Calculated properties

crystal; system; functional; Au–N(ligand ring) bond length (mean) [Å]; number of hydrogen bonds accepted from the solute by outer-shell water molecules; number of hydrogen bonds accepted from outer-sphere water molecules
aqueous [Au(C3H4N2)2]⁺; "linear, singlet, ligand bound by 2 ring N, protonated at ring N ×2; ligand, in any protonation state: imidazole"; B3LYP-D4/C-PCM with 12 explicit outer waters; 2.028; 2; 0.00